At the rev-vdW-DF2 level, a neutral Pd monovacancy (VPd) in SnPd2Ca (P6_3/mmc) (supercell size: 32 atoms, reference: pure elements) (remark: doubtful: it includes the strain energy of another functional's geometry) shows a ΔEf of 0.93 eV.
According to DFT (PBEsol), Ru2Cr (C2/m) has a bulk elastic modulus of 316 GPa.
At the DFT (r2SCAN) level, Sc3NO3(010) (P2_1/m) (7.8 Å slab) shows an IP of 4.61 eV.
At the Hartree-Fock level, a neutral Sn vacancy in SnGe2N4 (Fd-3m) (28-atom cell) shows a computed widest DOS gap near the Fermi level EF of 9.227 eV and a computed occupied-unoccupied gap of 9.227 eV.
At the DFT (r2SCAN) level, Ru3Ni5Si12 (C222) shows an average distance from Ni to its 6 nearest neighbors of 2.387 angstrom.
At the MACE-MPA-0 (machine-learned potential) level, HfGeO4(100) (I4_1/amd) (10.0 Å slab) shows a surface formation energy of 0.75 J m⁻².
At the DFT (r2SCAN) level, substitutional Ni on the Ir site (NiIr) (next to 10 Ir and 2 Mn) in Ir8Mn (I4/mmm) (on 1 of 24 sublattice sites) (remark: doubtful) shows a net spin magnetic moment per cell of 3.593 μ_B.
According to DFT (r2SCAN), NiB4 (R-3m) has a V/N of 7.3 A^3/atom.
According to hybrid DFT (HSE06), NiAs-type MgTe (P63/mmc) has a lattice parameter along the a axis of 4.198 angstrom, a lattice constant c of 6.838 angstrom, a crystal density of 4.835 g/cm^3, a ⟨dNN⟩ of 2.966 angstrom and a shortest interatomic contact of 2.966 angstrom. Measurements on MgTe (wurtzite, P63mc) find a density of 3.86 g/cm³ (calculated (X-ray) density).
At the HSE03 level, InIr(100) (C2/m) (12.0 Å slab) (remark: doubtful: it includes the strain energy of another functional's geometry) shows a surface formation energy of 1.59 J m⁻².
According to hybrid DFT (HSE06), substitutional Mn on the Pd site (MnPd) (site 2 of 3) in Bi2Pd3S2 (C2/m) (on 1 of 12 sublattice sites) has an energy of substitution of 0.33 eV.
At the DFT (r2SCAN) level, substitutional P on the O site (PO) in lithium niobate-type ZnGeO3 (on 1 of 24 sublattice sites) shows a net spin magnetic moment per cell of 1 μ_B and a maximum local spin moment of 0.376 μ_B.